Computed values

Task: estimate the r2SCAN+rVV10 result for Fm-3m CdF2(111) on Pnma MoO3(100), fit 2.
Answer: work of separation per unit area 0.185 J m-2, shortest interatomic distance across the interface 2.67 Å and interface dipole Δ 0.149 eV

Task: estimate the r2SCAN+rVV10 result for cubic ZnSe(110) on a cubic AlP(110) substrate.
Answer: work of separation per unit area 1.72 J m-2, shortest interatomic distance across the interface 2.31 Å and interface dipole Δ -0.0925 eV

Task: estimate the r2SCAN+rVV10 result for cubic In2O3(100) on a HfO2(001) (Pbca) substrate.
Answer: work of separation per unit area 1.76 J m-2, shortest interatomic distance across the interface 2.04 Å and interface dipole Δ -0.268 eV

Q: What does r2SCAN+rVV10 give for the interface between W(110) and HfO2(001) (baddeleyite type) (remark: this method failed a lab check: a work of adhesion's change between two substrates)?
A: The interface separation energy is 2.19 J m-2, the metal–substrate work of adhesion W_a (not exceeding 2σ_metal) is 2.19 J m-2 and the contact angle θ is 116 °.